diamond cubic Si in Fd-3m, #227, substitutional tungsten atom, charge -1, spin 1/2, about D2d symmetry, nucleus: Si with 4 Si at 2.35 to 2.36 Å, 3.87 Å from the atom with the most spin, mean of 4 alike | PBEsol on HSE06 geometries (remark: the isotropic part lacks core polarization) | A_iso(²⁹Si) -48.6 MHz | A_dip(²⁹Si) (A∥ = A_iso + 2A_dip) -2.40 MHz
4H-SiC in P63mc, Ga on Si's site next to interstitial H, 4H polytype, charge -1, spin 1/2, on the quasi-cubic site of Si, about Cs symmetry, nucleus: Si with 4 C at 1.88 to 1.89 Å, 3.97 Å from the atom with the most spin | HSE06 (remark: this charge is never the stable one; the isotropic part lacks core polarization) | A_iso(²⁹Si) -29.3 MHz | A_dip(²⁹Si) (A∥ = A_iso + 2A_dip) -3.21 MHz